First-principles data

As measured, unstrained SiO2 (phase not stated) has a band gap of 9.0 eV (300 K). Calculations on beta-cristobalite SiO2 in I-42d (+3% biaxial strain in the (110) plane) with r2SCAN meta-GGA yield a calculated E_gap of 6.28 eV. With HSEsol, we obtain for SnSiGe2 in Pmm2 (at 4.5 GPa) an atomic volume of 23.0 Å³/atom.